DFT results

According to HSE06, Bi substituting for Ge in CdGeO3 perovskite (Pnma) (1 in 8) has a substitutional energy of 3.77 eV. At the HSE06 level, Sc substituting for Ta in Ba2LaTaO6 (R-3) (1 in 4) (remark: doubtful: it includes the strain energy of another functional's geometry) shows a substitutional energy of 5.67 eV. At the TPSS level, a Cl dopant on an O site (Cl_O) (site 3 of 3) in Y₂ZrO₅ (C2/c, #15) (1-in-20 replacement) (remark: doubtful: it includes the strain energy of another functional's geometry) shows a substitutional energy of 4.22 eV. At the rVV10 level, Ti substituting for Zr in ZrSnSe4 (Pmn21) (1 in 4) shows a substitutional energy of 0.75 eV. According to PET-OMat-S (machine-learned potential), Ru substituting for Fe (13-fold site) in Fe5Al8 (I-43m) (1 in 10) has a substitutional energy of -0.58 eV. According to r2SCAN+D3(BJ)+SOC, Br substituting for C (5-fold site) in rhombohedral Al4C3 (R-3m) (1 in 27) (remark: doubtful: it includes the strain energy of another functional's geometry) has a substitutional energy of 5.91 eV. At the r²SCAN level, Ge substituting for Sb in Ba2Mg4Sn3Sb (P-4m2) (1 in 4) shows a substitutional energy of 0.65 eV. According to LDA, a substitutional P dopant (P_C) (site 1 of 2) in C (R-3m, #166) (1-in-64 replacement) (remark: doubtful: it includes the strain energy of another functional's geometry) has a substitutional energy of 3.27 eV. According to PBEsol, an Ir dopant on a Co site (Ir_Co) in Co₂NiGa₃ (P4/mmm, #123) (1-in-8 replacement) has a substitutional energy of 0.01 eV. At the PBEsol level, Ta substituting for Ga in chalcopyrite AgGaS2 (I-42d) (1 in 10) shows a substitutional energy of 1.51 eV. According to r²SCAN, Ag substituting for Zn (site 2 of 3) in Ca2Pt3PdZn4 (C222) (1 in 12) has a substitutional energy of 0.90 eV. According to LDA, a Ge dopant on an In site (Ge_In) (site 2 of 3) in In₃B₃P₅As (P3m1, #156) (1-in-9 replacement) (remark: doubtful: it includes the strain energy of another functional's geometry) has a substitutional energy of 0.05 eV.